We ran PBEsol on Ge2HfTiO6 (P4/mmm) and found that its E_form is -2.2 eV atom⁻¹. We ran rSCAN on Ge6SSe3Te2 (C2/m) (remark: doubtful: it includes the strain energy of another functional's geometry) and found that its E_form is -0.1 eV atom⁻¹. When tantalum(III) nitride (P6_3mc) is calculated with r2SCAN, the E_form is -0.9 eV atom⁻¹. Experimentally, TaN (B35 type, P6/mmm) has a formation enthalpy of -59 kcal/mol (298 K). We ran PBE on Zn2MgSSe2 (P-3m1) and found that its E_form is -0.7 eV atom⁻¹. When 2H-copper indium oxide (P6_3/mmc) is calculated with r2SCAN, the E_form is -1.3 eV atom⁻¹. When CoPtSi4 (R-3m) is calculated with PBEsol, the E_form is -0.6 eV atom⁻¹. We ran LDA on Al4B4N7P (Pmm2) (remark: doubtful: it includes the strain energy of another functional's geometry) and found that its E_form is -0.9 eV atom⁻¹. We ran SevenNet-l3i5 (machine-learned potential) on Mo6NiSe8 (R-3) and found that its E_form is -0.4 eV atom⁻¹. We ran LDA on AgLiH2 (R-3m) and found that its E_form is -0.2 eV atom⁻¹. We ran PW91 on NiPtGeSi (Pm) (remark: doubtful: it includes the strain energy of another functional's geometry) and found that its E_form is -0.5 eV atom⁻¹. When bismuth orthotantalate (Cmmm) is calculated with SevenNet-0 (machine-learned potential), the E_form is -2.2 eV atom⁻¹. We ran LAK on Ti2SnBaO7 (Imma) (remark: doubtful: it includes the strain energy of another functional's geometry) and found that its E_form is -2.8 eV atom⁻¹. When BaSrHf2O6 (P4/mmm) is calculated with vdW-DF-cx (remark: doubtful: it includes the strain energy of another functional's geometry), the E_form is -3.7 eV atom⁻¹. When InLaN2 (P4/mmm) is calculated with MACE-MPA-0 (machine-learned potential), the E_form is -0.4 eV atom⁻¹. When Pd2Pt4GeSi2 (Immm) is calculated with PET-OMat-S (machine-learned potential), the E_form is -0.6 eV atom⁻¹. We ran PBE on W3HfSi4 (Pmm2) (remark: doubtful: it includes the strain energy of another functional's geometry) and found that its E_form is -0.1 eV atom⁻¹. When Hf5Li (P-62m) is calculated with rSCAN (remark: doubtful: it includes the strain energy of another functional's geometry), the E_form is 0.2 eV atom⁻¹. When Li8SnO6 (R-3) is calculated with PBEsol, the E_form is -1.9 eV atom⁻¹. When YSc2Ga3N6 (Cm) is calculated with PBEsol, the E_form is -1.0 eV atom⁻¹. We ran PBE on SnSi7Ge8 (Cm) and found that its E_form is 0.0 eV atom⁻¹. We ran revPBE on Ti2YLaS6 (Fm-3m) and found that its E_form is -1.5 eV atom⁻¹. We ran LDA on Ca6PBiCl6 (P4/mmm) (remark: doubtful: it includes the strain energy of another functional's geometry) and found that its E_form is -2.0 eV atom⁻¹. When SnVSe4 (P-3m1) is calculated with PBE+D3(BJ), the E_form is -0.4 eV atom⁻¹. We ran r2SCAN on ZrHfCs2Br6 (P-3m1) (remark: doubtful: it includes the strain energy of another functional's geometry) and found that its E_form is -1.7 eV atom⁻¹. When MoCrN2 (P-3m1) is calculated with MACE-MPA-0 (machine-learned potential), the E_form is -0.4 eV atom⁻¹. We ran SevenNet-l3i5 (machine-learned potential) on AlRe2B2 (Cmmm) and found that its E_form is -0.2 eV atom⁻¹. We ran LDA on ZnMgO2 (P3m1) and found that its E_form is -2.3 eV atom⁻¹. When LiMn2N2F2 (Cm) is calculated with PBE (remark: not the ground state), the E_form is -1.2 eV atom⁻¹. We ran WC on TiZrN2 (P-6m2) (initial space group P-6m2) (remark: doubtful: it includes the strain energy of another functional's geometry) and found that its E_form is -1.8 eV atom⁻¹. We ran PBEsol on TaAl3O7 (C222_1) and found that its E_form is -2.7 eV atom⁻¹. When Ga2Au2SeTe3 (Fmm2) is calculated with PET-OMat-S (machine-learned potential), the E_form is 0.0 eV atom⁻¹. We ran rVV10 on B4N3Sb (Amm2) and found that its E_form is 0.0 eV atom⁻¹.